Computed values

Compound & System & Functional & Remark & Result \\
\hline
hydroxylated wurtzite ZnO(10-10), with 3.0 terminal OH, 3.0 bridging OH and 3.0 H2O per nm² & Sn atom (in C6H18N3Sn; bonded to 3 N, and to 2 O of the surface) of the adsorbed product of the step O-H* + Sn(NMe2)4 → O-Sn(NMe2)3* + HNMe2, coverage 0.75 per nm² & HSE06 ΔSCF on r2SCAN+rVV10 geometries & its lab check passed, but had no case like this; its calibration, in a metal, may not carry over; the product may have lower forms & binding energy Eb of the tin 3d5/2 level with respect to the vacuum level of the surface without adsorbates (calibrated to one measured line) 491.21 eV \\
a-Al₂O₃/a-InGaZn₄O₇ stack & added Sn atom (bonded to 6 O at 2.02 to 2.29 Å; 7.0 Å into the amorphous InGaZn4O7 from the interface) at Sn on Zn's site with added H (charge +3; 6.2 Å into the amorphous InGaZn4O7 from the interface) in a stack & PBEsol ΔSCF on HSE06 geometries & atoms' shifts narrowly missed their lab check; one small model of the interface; includes a wider rearrangement of the stack & Sn 3d5/2 BE vs. amorphous InGaZn₄O₇ VBM (calibrated to one measured line) 485.58 eV \\
hydroxylated α-Al₂O₃(0001) termination with 15.3 μ-OH/nm² & Sn atom (bonded to 2 Cl, and to O of the surface) of intact adsorbed SnCl2, adsorbed at a surface density of 0.73 × 10¹⁴ per cm² & PBEsol ΔSCF on r2SCAN+rVV10 geometries & its lab check passed, but had no case like this; its calibration, in a metal, may not carry over & binding energy Eb of the tin 3d5/2 level with respect to the vacuum level of the surface without adsorbates (calibrated to one measured line) 490.68 eV \\
amorphous InGaZnO4 with 6.9 OH per nm² & Sn atom (in C4H13N2OSn; bonded to O and 2 N, and to 3 O of the surface) of the adsorbed product of the step O-Sn(NMe2)3* + H2O → O-Sn(NMe2)2(OH)* + HNMe2 (earlier: Sn(NMe2)4 binds at O-H and loses NMe2 as HNMe2), coverage 0.86 per nm² & r2SCAN ΔSCF on r2SCAN+rVV10 geometries & its lab check passed, but had no case like this; one small patch, and a learned potential made the glass; the surface is metastable, as it has a lower form; its calibration, in a metal, may not carry over; the product may have lower forms & binding energy Eb of the tin 3d5/2 level with respect to the vacuum level of the surface without adsorbates (calibrated to one measured line) 490.78 eV \\
bare r-SnO₂(110) (rutile phase) & surface Sn atom (bonded to 5 O, and to F of the adsorbate; 1.5 Å below the adsorbate-free surface's top heavy atom) beside reacted MoF6 (split into F5Mo (on O and Sn) and F (on Sn)), adsorbed at a surface density of 0.78 × 10¹⁴ per cm² & r2SCAN ΔSCF on r2SCAN+rVV10 geometries & its lab check passed, but had no case like this; its calibration, in a metal, may not carry over; other products may be lower; less sure, as electrons probably drifted into a level that the hole pulls down & binding energy Eb of the tin 3d5/2 level with respect to the vacuum level of the surface without adsorbates (calibrated to one measured line) 493.65 eV \\
bare Ir(111) surface & Sn atom (bonded to Ir of the surface) of intact adsorbed SnCl4, adsorbed at a surface density of 0.98 × 10¹⁴ per cm² & PBEsol ΔSCF on r2SCAN+rVV10 geometries & its lab check passed, but had no case like this; partly dissociated, with a bond stretched by over 18%; its calibration, in a metal, may not carry over; at best metastable, as a reacted form is lower & Sn 3d5/2 BE (vs. EF, one-point calibration to experiment) 485.17 eV \\